First-principles data

compound & system & theory & remark & result \\
\hline
the reaction Ti(N(CH3)2)(NH2)* → Ti(N(CH3)2)* + NH2* on N/Ti-terminated TiN(100) & - & rev-vdW-DF2 & this method puts whole depositions too far uphill & energy change of the surface reaction, each species adsorbed on its own 1.95 eV \\
amorphous organosilicate dielectric (SiCOH) containing one -CH3 group per silicon atom (simulated as Si22C22O33H66) & reaction Si-CH3 + NH3 → Si-NH2 + CH4 of one molecule with one Si-CH3 bond, one site picked for a low-lying product, d(Si–C) = 1.84 Å, attacked Si bound to 3 O + 1 C, leaving C to 3 H + 1 Si, ∠Si–C–X = 110°, 112°, 112° & rev-vdW-DF2 on r2SCAN+rVV10 geometries & the same calculation in r2SCAN+rVV10 missed its lab check on reaction energies; the glass is a bond-switching model & reaction energy (relative to the gas-phase molecule and pristine glass, by-product in the gas phase, negative if exothermic) -0.74 eV \\
surface reaction NH3_ads + F_ads → NH2_ads + HF_ads on Si-terminated TaSi2(10-12) & - & RPBE//rev-vdW-DF2 & not checked against measurements & energy change of the surface reaction, each species adsorbed on its own 0.67 eV \\
the reaction MoOBr* → MoO* + Br* on Si-terminated Mo3Si(110) & - & RPBE//rev-vdW-DF2 & this method puts whole depositions too far uphill & energy change of the surface reaction, each species adsorbed on its own 0.56 eV \\
IrCl(CO)3(a) → IrCl(CO)2(a) + CO(a) on the iridium (111) surface & - & RPBE//rev-vdW-DF2 & this method puts whole depositions too far uphill & energy change of the surface reaction, each species adsorbed on its own -0.77 eV \\
the reaction CH2C(C)CH2* → CH2C(C)CH* + H* on Si-terminated tetragonal MoSi2(112) & - & optB88-vdW//rev-vdW-DF2 & not checked against measurements; the surface itself rearranges & energy change of the surface reaction, each species adsorbed on its own -0.16 eV \\
reaction step Ta(NH2)F2(ad) → Ta(HF)(NH)F(ad) over ε-TaN(10-11) with nitrogen termination & - & optB88-vdW//rev-vdW-DF2 & this method puts whole depositions too far uphill & energy change of the surface reaction, each species adsorbed on its own 1.66 eV \\
bare W(110) & reaction HfCl4 → HfCl3* + Cl* at a full inhibitor layer of bis(dimethylamino)dimethylsilane (bound by SiMe2(NMe2)2 → SiC4H12N* + C2H6N*; 1.3 per nm²), 1.48 nm² cell & optB88-vdW//r2SCAN+rVV10 & not checked against measurements; the inhibitors move aside, over an unknown barrier & reaction energy from the separated reactants to the adsorbed products -0.82 eV \\
the reaction SiH2CH3* → SiHCH3* + H* on Si-terminated tetragonal WSi2(112) & - & RPBE//rev-vdW-DF2 & not checked against measurements & energy change of the surface reaction, each species adsorbed on its own -0.21 eV \\
decomposition of chemisorbed or physisorbed CH3CH2CH2 to surface-bound CH3CH2CH and H on Al/Sc-terminated Al3Sc(111) & - & rev-vdW-DF2 & not checked against measurements & energy change of the surface reaction, each species adsorbed on its own -0.35 eV \\
the reaction cyclo[C(CHC)CHCHCHCH]* + O* → cyclo[C(CC)CHCHCHCH]* + OH* on Mo(110) & - & RPBE//rev-vdW-DF2 & not checked against measurements & energy change of the surface reaction, each species adsorbed on its own 0.95 eV \\
(2×2) reconstruction of clean GaAs(111)B & reaction Ga(CH3)3(g) → Ga(CH3)2* + CH3* (dissociative adsorption) at two atoms of one trimer (bare As and bare As), in-plane supercell area 1.66 nm² & r2SCAN+rVV10 & not checked against measurements; other bonds change too & E_rxn (product vs. separated reactants) 0.14 eV \\